Compound & Space group & Case & Functional & Remark & Result \\
\hline
K₂AgCoH₆ & P3̄m1 & - & DFT (r2SCAN) & - & length of lattice vector a 5.611 angstrom; unit cell dimension c 5.073 angstrom \\
Ta2W & - & (110) film, about 9 Å thick ({611} on the underlying cubic axes), with Nb for the outermost W & hybrid DFT (HSE06) & - & E_vac − EF 3.44 eV \\
PdPtGe & P4/nmm & (100) facet, 5.7 Å thick & DFT (r2SCAN) & - & mean distance to the closest neighbouring atom 2.442 angstrom; film thickness (nucleus to nucleus) 4.040 angstrom; smallest interatomic separation 2.424 angstrom \\
BaCaZnTe₃ & Cmcm & neutral vacancy on the Te sublattice (V_Te) (5-fold site), supercell of 36 atoms & HSEsol & - & theoretical width of the largest electronic gap close to EF 1.874 eV; theoretical energy separation between the highest filled and lowest empty states 1.874 eV \\
AgC6F5 & Cmcm & B substituting for C (site 1 of 4), 8.33% B & r2SCAN+D3(BJ) & doubtful: two programs disagree under rVV10 & M_tot per cell 1 Bohr magnetons \\
TiSn₂TaSe₈ & P2/m & - & DFT-LDA & - & mean density of states in a window of roughly ±0.4 eV centred on EF 0.384 states/eV per atom \\
Sc₅RuNi₂ & I4/mcm & neutral N in an interstitial position (Nᵢ), supercell of 32 atoms & DFT (PBEsol) & - & mean density of states in a window of roughly ±0.4 eV centred on EF 0.888 states/eV per atom \\
hexagonal Laves phase TaV₂ & - & (101̄0) facet, 8.7 Å thick & BEEF-vdW & - & E_vac − EF 4.35 eV \\
Ba₂Sc₂Cu₂Te₃Se₃ & Cm & - & hybrid DFT (HSE06) & - & theoretical energy gap 0.98 eV \\
Sn4GeTe5 & I4 & - & DFT (r2SCAN) & - & direction-averaged hole mass mh (harmonic mean) 0.115 m_e \\
Ti4AuSiN2 & P-6m2 & As substituting for Si, 1 in 4 & DFT (PBEsol) & - & mean density of states in a window of roughly ±0.4 eV centred on EF 0.553 states/eV per atom \\
BaGeAs & P6̄m2 & (112̄0) facet, 18.3 Å thick & hybrid DFT (HSE06) & - & mean density of states in a window of roughly ±0.2 eV centred on EF 0.215 states/eV per atom \\
CrMnAl₂ & P4mm & (110) facet, 4.1 Å thick & r2SCAN+rVV10 & doubtful & surface energy γ 1.89 J/m² \\
AlB2-type NbB2 & P6/mmm & Br substituting for B, 6.25% Br & DFT (PBEsol) & - & mean density of states in a window of roughly ±0.4 eV centred on EF 0.345 states/eV per atom \\
Mg₂ZrTiO₆ & R3 & - & rigid-ion Morse (force field) & - & bulk elastic modulus 193 GPa \\
TlBC4N4 & C2/c & - & DFT-LDA & - & theoretical width of the largest electronic gap close to EF 5.002 eV; theoretical energy separation between the highest filled and lowest empty states 5.002 eV \\
YW4O12 & I4/mmm & neutral H interstitial, 34-atom cell, from the pure elements & rMS-RPBEl & doubtful: it includes the strain energy of another functional's geometry & E_f 3.62 eV \\
ScRu₂CoGa₄ & R3̄m & - & DFT (PBEsol) & - & bulk elastic modulus 161 GPa \\
Mn₃Cu₃Se₈ & R3̄m & neutral Mn antisite on the Cu site (Mn_Cu) (4-fold site), 28-site supercell, all Δμ = 0 relative to the elemental phases & BLYP & doubtful: it includes the strain energy of another functional's geometry & E_f -0.33 eV \\
Zr₄IrPt & P4/mcc & (101) facet, 8.4 Å thick & SG4 & doubtful: it includes the strain energy of another functional's geometry & surface energy γ 2.03 J/m² \\
Fe₂ZrO₅ & Cmcm & neutral vacancy on the Fe sublattice (V_Fe), supercell of 48 atoms & hybrid DFT (HSE06) & - & theoretical width of the largest electronic gap close to EF 1.735 eV; theoretical energy separation between the highest filled and lowest empty states 1.735 eV; M_tot per cell 2 Bohr magnetons; maximum local spin moment 4.142 Bohr magnetons \\
V₃WRu₂ & Cmmm & (010) facet, 12.7 Å thick & HSEsol & - & mean density of states in a window of roughly ±0.2 eV centred on EF 0.447 states/eV per atom \\
TaCu₅ & P4/mmm & (110) facet, 5.7 Å thick & hybrid DFT (HSE06) & doubtful: it includes the strain energy of another functional's geometry & surface energy γ 1.76 J/m² \\
Rb₄SSe & P4/mmm & (101) facet, 4.5 Å thick & HISS & - & VBM depth below vacuum 3.55 eV \\
Ag₂HgSnS₃Te & Cm & - & HISS & - & theoretical energy gap 1.07 eV \\
monoclinic CaGe₂O₅ & - & Ge-site Mg (Mg_Ge) (4-fold site), 12.5% Mg-doped & DFT (PBEsol) & - & M_tot per cell 2 Bohr magnetons; maximum local spin moment 0.420 Bohr magnetons \\
PbSnO₃ & C2/m & (100) facet, 18.8 Å thick & DFT (PBEsol) & - & VBM depth below vacuum 6.45 eV \\
CrPd₃Au₂ & P2/m & - & hybrid DFT (HSE06) & - & mean density of states in a window of roughly ±0.4 eV centred on EF 0.296 states/eV per atom; maximum local spin moment 3.648 Bohr magnetons \\
Fe₄CoGa & P4/mmm & (110) facet, 8.1 Å thick & hybrid DFT (HSE06) & doubtful: it includes the strain energy of another functional's geometry & surface energy γ 1.78 J/m² \\
LaBiO₂Se & P2₁/m & (010) facet, 8.1 Å thick & hybrid DFT (HSE06) & - & theoretical minimum direct band gap 3.147 eV \\
MoP & Pnma & - & DFT (PBEsol) & - & formation energy from the elements -0.68 eV per atom \\
Ba₂Sr₂ZnHgBi₄ & Cm & - & DFT (r2SCAN) & - & volumetric mass density 7.050 g/cc; mean distance to the closest neighbouring atom 3.135 angstrom; length of lattice vector a 18.73 angstrom; cell length b 4.914 angstrom; unit cell dimension c 7.942 angstrom; β (conventional cell) 90.78 degrees \\